| Formula | Symmetry | Theory | Remark | Energy of mixing from InAlO3 and InAlS3 in the R32 structure [meV/atom] |
|---|---|---|---|---|
| triclinic InAlSO<sub>2</sub> | P1, triclinic | MACE-MPA-0 (machine-learned potential) | doubtful: the cell and its end members may not have kept one structure | -4.205 |